| formula | space group | system | functional | result |
|---|---|---|---|---|
| TiGe₂O₆ | P4₂/mnm | - | DD-r2SCANH with spin-orbit coupling | energy by which the lowest direct gap exceeds the band gap with the DD-r2SCANH functional 0.00 eV |
| CsKBa₄O₅ | P2/m | - | r2SCAN+rVV10 | heat of formation -2.37 eV atom⁻¹ |
| Sn(SO₄)₂ | Pc | carriers: electrons | HSE06 with spin-orbit coupling where it matters, over all directions | electron effective mass m* 0.59 m_0 |
| NaLa(CN₂)₂ | I422 | - | r2SCAN+U, at the excited state's structure | Ce³⁺ 5d level depth below the CBM 0.26 eV |
| Pb8RhTi15O39F | Cm | - | r2SCANh | calculated E_gap 3.20 eV |
| (0001)-oriented Pt₉Au₆B₂ surface | P31m | slab: large | RPBE | carbon adsorption energy calculated with the RPBE functional 4.83 eV; RPBE-calculated adsorption energy E_ads for CH₃ 1.24 eV; RPBE ΔΔE_ads (C − CH₃) 3.59 eV |
| Cd₃₀SnSe₂₁S₁₁ | Cm | - | r2SCAN+rVV10 | heat of formation -0.71 eV atom⁻¹ |
| Bi2GaZrVO9 | Cm | - | r2SCAN+rVV10 | calculated E_gap 1.55 eV |